* Pb$_2$FeTaO$_6$ (lead ferrotantalate) (I4mm, #107), (213) surface plane: r²SCAN (remark: may be polar) γ$_{surf}$ 0.90 J/m²
* Pt1 S4 Se4 Sn3 (P-3m1, #164), (0001) surface plane: r2SCAN+rVV10 γ$_{surf}$ 0.14 J/m²
* Bi3 O3 S1 (R-3, #148), (01-12) surface plane: r²SCAN γ$_{surf}$ 0.20 J/m²
* Ag2 Na1 S3 Se1 Ta1 (Pmn2$_1$, #31), (010) surface plane: r2SCAN+rVV10 γ$_{surf}$ 0.26 J/m²
* O6 Rb2 Te1 W1 (R3m, #160), (01-12) surface plane: r²SCAN γ$_{surf}$ 0.30 J/m²
* CuPt-type PtAg, (01-12) surface plane: r²SCAN γ$_{surf}$ 1.30 J/m²
* Ba1 Pd3 Sb4 (Cmcm, #63), (110) surface plane: r²SCAN γ$_{surf}$ 0.51 J/m²
* K1 Sb1 Sn1 (P6$_3$mc, #186), (11-20) surface plane: r2SCAN+rVV10 γ$_{surf}$ 0.55 J/m²
* CaLaAgSe2S (Cmcm), (130) surface: r²SCAN γ$_{surf}$ 0.54 J/m²
* In3 Nd2 O9 Y1 (P6$_3$cm, #185), (21-30) surface plane: r2SCAN+rVV10 γ$_{surf}$ 1.22 J/m²
* ottemannite ditin trisulfide, (100) surface plane: r2SCAN+rVV10 γ$_{surf}$ 0.33 J/m²
* Al1 Ca2 Mg2 N3 O1 (P3m1, #156), (01-13) surface plane: r²SCAN γ$_{surf}$ 1.10 J/m²